First-principles data

| Crystal | Space group | Case | Theory | Cell volume per atom [A^3/atom] |
|---|---|---|---|---|
| KNa3Ga6 | I4mm | at 1.5 GPa | LDA | 22 |
| TaSiC2 | P3m1, #156 | - | PBEsol | 12 |